First-principles data

skutterudite ThPt4Ge12, zinc-on-platinum substitution (ZnPt), 1/8 substitution; r²SCAN; density of states within about 0.4 eV of the Fermi level 0.369 states/eV per atom
Ga2Sn2Bi [P4/mbm], (100) surface, 8.5 Å film; r²SCAN; surface energy 0.33 J/m²
Mg3 Mn1 O4 [Cmmm, #65], nickel-on-manganese substitution (NiMn), 1/8 substitution; DD-RSH-CAM; calculated widest gap near the Fermi level 5.962 eV; calculated gap between filled and empty levels 5.962 eV; net spin moment of the cell 3 μB; largest spin moment on one atom 4.512 μB
Pb5 S6 Sn1 (010) [C2/m, #12], 18.7 Å thick layer; r2SCAN+rVV10; electron affinity 3.93 eV
ordered USi0.5Ge0.5O4 [I-4, #82]; HSE06; largest spin moment on one atom 1.701 μB
Rb2 Se2 Te1 [Cmc2_1, #36]; LDA (remark: doubtful: it includes the strain energy of another functional's geometry); formation energy -0.88 eV per atom
Mg2PbSnSe4 [Pmm2], neutral Pb-on-Sn antisite, 32-atom cell; HSE06; mean outward shift of the defect site's first shell of neighbours 0.028 Å; largest shift of a host atom 0.039 Å
VIrCoGa [F-43m], neutral Ir vacancy, 32-atom cell; PBEsol; density of states within about 0.4 eV of the Fermi level 0.777 states/eV per atom; spin polarisation near the Fermi level 61.03 %; net spin moment of the cell 12.96 μB; largest spin moment on one atom 1.241 μB